DFT results

[Boltzmann equation in r2SCAN] colquiriite LiCaAlF₆, temperature: 300: orientationally averaged κ_lat at 300 K from r2SCAN = 4.6 W/m-K, r2SCAN BTE phonon thermal conductivity κ_ph in the direction of poorest heat conduction at 300 K = 4.53 W/m-K, ratio of maximum to minimum directional lattice thermal conductivity at 300 K from the Boltzmann transport equation with the r2SCAN functional = 1.08, average relative linewidth ⟨Γ/ω⟩ at 300 K from the r2SCAN phonon Boltzmann equation = 3.70 %, r2SCAN BTE coherent share of κ_lat at 300 K = 14.00 % [measured: thermal conductivity = 5.5 W/(m K) (single crystal)]
[Boltzmann equation in the hybrid HSE06+D3] molybdenite (MoS₂) (#194), temperature: 300 (remark: relaxed again to a volume 8% smaller than its try's): average κ_L at 300 K (HSE06, BTE) = 77.55 W/m-K, κ_L along the lowest-κ direction at 300 K (HSE06, BTE) = 7.86 W/m-K, highest-to-lowest directional ratio of lattice thermal conductivity κ_l at 300 K obtained by solving the BTE with HSE06 = 14.30, mean relative phonon linewidth at 300 K (BTE, HSE06) = 0.15 %, relative coherence contribution to the lattice thermal conductivity at 300 K (BTE, HSE06) = 0.09 % [measured: thermal conductivity = 50 W/(m K) (multilayer, approximate)]